Computed values

Ba5SrS4O2 (C2/m) / SevenNet-0 (machine-learned potential) / elastic Debye temperature θD: 255.5 K
BeCdSn4Zn2Te8 (P-1) / PET-OMAD-S (machine-learned potential) / elastic Debye temperature θD: 188.8 K